Q: What does HSE06 ΔSCF on r²SCAN+rVV10 geometries give for a surface F atom (bonded to 2 Ge; 0.7 Å below the surface's top heavy atom; one of 6 alike) of F-terminated rutile GeO$_2$(110) (terminal F: 5.6 nm⁻², bridging F: 5.6 nm⁻²) (remark: its lab check passed, but had no case like this)?
A: The core-level F 1s binding energy (from the vacuum level, calibrated to one measured line) is 693.96 eV.

Q: What does HSE06 on r²SCAN geometries give for an O atom (bonded to 1 In and 3 Zn at 1.99 to 2.13 Å) in a-InGaZnO$_4$ cooled at a rate of 3 × 10¹² K/s (defect-free, quenched sample 7) (remark: such values missed their lab check; a learned potential made the glass)?
A: The quadrupole coupling C_Q of ¹⁷O is 2.60 MHz.

Task: estimate the rev-vdW-DF2 result for an adlayer of acac on Sc/Si-terminated ScSi(010) (axes c < a < b) (1.16 nm² cell, acac: acetylacetonate).
Answer: work function (0.9 per nm²) 3.14 eV, mean Bader charge per adsorbate (0.9 per nm²) -1.31 e, work function (2.6 per nm²) 2.85 eV, mean Bader charge per adsorbate (2.6 per nm²) -0.97 e, work function (3.4 per nm²) 2.60 eV and mean Bader charge per adsorbate (3.4 per nm²) -0.89 e

Task: estimate the r²SCAN+rVV10 result for the reaction Al* + 3 F* + 3 HCl(g) → Al vacancy + AlCl3(g) + 3 HF(g) at a top Al atom (originally bonded to 2 O and 2 F) on am-Al$_2$O$_3$ with 7.2 F per nm² of surface (1.11 nm² cell) (remark: this method missed its lab check on which materials etch; one patch of a glass that a learned potential made; the surface is metastable, as it has a lower form).
Answer: overall reaction energy per atom removed 3.99 eV

Task: estimate the RPBE result for the Σ57 (871)[-111] symmetric tilt grain boundary in fcc Rh (remark: not checked against measurements; a lower structure may exist; the work of separation may be too high; may not be converged; may depend on the cell's size).
Answer: work of separation 3.26 J/m²

Task: estimate the r2SCAN result for an O atom (neighbours Ga at 1.88 Å (which has 4 O), In at 2.30 Å (6 O), In at 2.36 Å (6 O), In at 2.54 Å (6 O); H at 2.13 Å; 2.13 Å from the defect) at interstitial H (charge 0; as H on metal; nearest metals Ga at 1.9 Å, In at 2.4 Å, In at 2.5 Å, In at 2.6 Å and Ga at 2.9 Å) in amorphous In-Ga-Zn oxide (In:Ga:Zn = 3:2:1) (remark: a learned potential made the glass; this form is never the stable one in HSE06).
Answer: isotropic ¹⁷O hyperfine coupling -37.0 MHz, principal ¹⁷O hyperfine value (smallest in size) -6.0 MHz, principal ¹⁷O hyperfine value (middle in size) -7.0 MHz and principal ¹⁷O hyperfine value (largest in size) -99.0 MHz

Task: estimate the r²SCAN+rVV10 result for beryllium-doped zinc blende ZnO, 41.7 at.% on the cation sublattice (stress-free, one quasi-random Zn28Be20O48 cell) (remark: not checked against measurements).
Answer: energy relative to the wurtzite phase -9.6 meV per formula unit

Task: estimate the r2SCAN result for a Zn atom (bonded to 4 O; 3.87 Å from the defect) at an O vacancy holding one H (charge -1; as H on metal; the missing O was bonded to 2 In and 2 Zn; nearest metals Zn at 1.9 Å, Zn at 2.0 Å, In at 2.2 Å, In at 2.4 Å and Zn at 3.3 Å) in amorphous indium zinc oxide with an atomic In:Zn ratio of 1:2 (remark: such values missed their lab check; a learned potential made the glass; it may ionize in a larger cell; metals trap two of the electrons, and in HSE06 such forms are almost never as stable as charge +1).
Answer: quadrupole coupling C_Q of ⁶⁷Zn 18.6 MHz and field-gradient asymmetry η 0.41

Q: What does B2GP-PLYP-D3(BJ)//ωB97X-D3(BJ) give for gaseous SbF (name: antimony monofluoride) (remark: not checked against measurements)?
A: The vertical ionization energy is 8.62 eV, the adiabatic ionization energy is 8.58 eV, the vertical electron affinity is 1.13 eV, the adiabatic electron affinity is 1.22 eV and the anion vertical detachment energy is 1.27 eV.

Task: estimate the a mean-field microkinetic model on RPBE//rev-vdW-DF2 (worse than guessing on published processes) result for thermal ALD of RuAl on Al-terminated RuAl(100) from Ru(Me-amd)2(CO)2, then AlH3(N(CH3)3) (doses: 10 Pa for 2 s then 100 Pa for 10 s, with 5 s purges, Me-amd: N,N'-dimethylacetamidinate) (remark: this model missed its lab check; depends on steps whose barriers are unknown; growth from the precursor alone may be false; the precursor already loosens a ligand as it lands; the model has no sink for the precursor's carbon, so any that stays limits growth; some by-products' volatility is assumed; the cycles deposit an excess of the co-reactant's metal; the co-reactant alone keeps depositing its own metal).
Answer: net Al growth per cycle (200 °C) 6.7 atoms/nm², net Ru growth per cycle (200 °C) 0.00 atoms/nm², net Al growth per cycle (300 °C) 1400 atoms/nm², net Ru growth per cycle (300 °C) 0.00 atoms/nm², net Al growth per cycle (400 °C) 51000 atoms/nm² and net Ru growth per cycle (400 °C) 0.00 atoms/nm²

Q: What does HSE06 on r²SCAN+rVV10 geometries give for Hf$_{0.5}$Zr$_{0.5}$O$_2$:(La,Ta) in the polar Pca2₁ phase, on 3.12% and 3.12% of cation sites respectively (stress-free, one quasi-random Hf15Zr15LaTaO64 cell, uniform polarization reversal through the tetragonal structure) (remark: not checked against measurements)?
A: The switching barrier is 54.3 meV per formula unit.

Q: What does ωB97X-D3(BJ) give for gaseous nBuSH (name: 1-butanethiol)?
A: The shortest C-H bond length is 1.100 Å, the longest C-H bond length is 1.105 Å, the C-C bond length is 1.528 Å, the C-S bond length is 1.813 Å and the S-H bond length is 1.343 Å.

Task: estimate the transition-state theory with Eckart tunneling on ωB97M-V//ωB97X-D3(BJ) result for the gas-phase reaction Hf(CH3O)(MeCp)2(CH3) + cyclo[OSiH2OSiH2] → Hf(OSiH2OSiH2CH3)(CH3O)(MeCp)2 (second reactant: a molecular model of a siloxane ring of two Si; surface modeled: silica) (remark: not checked against measurements).
Answer: log10 of the rate constant in cm³ molecule⁻¹ s⁻¹ (100 °C, high-pressure limit) -19.5, log10 of the rate constant in cm³ molecule⁻¹ s⁻¹ (200 °C, high-pressure limit) -18.7, log10 of the rate constant in cm³ molecule⁻¹ s⁻¹ (300 °C, high-pressure limit) -18.2 and log10 of the rate constant in cm³ molecule⁻¹ s⁻¹ (400 °C, high-pressure limit) -17.8

Q: What does r²SCAN-D4//PBE0-D3(BJ) give for the gas-phase reaction TeH(NHtBu) → Te + tBuNH2 (remark: not checked against measurements; the products need a change of spin)?
A: The activation enthalpy at 298 K (one step) is 128.9 kJ/mol.

Task: estimate the r²SCAN+rVV10 result for CpH adsorbed on bare Ir(111) (coverage 0.98 per nm², intact).
Answer: deformation energy of the surface 0.30 eV, deformation energy of the adsorbate 2.40 eV, interaction energy of the deformed adsorbate and surface -5.31 eV and nonlocal dispersion term of the adsorption energy -0.63 eV

Task: estimate the rev-vdW-DF2 result for the dissociation of adsorbed CH$_2$N into adsorbed HCN and H on W(110) (remark: not checked against measurements).
Answer: reaction energy (each species adsorbed separately) -0.84 eV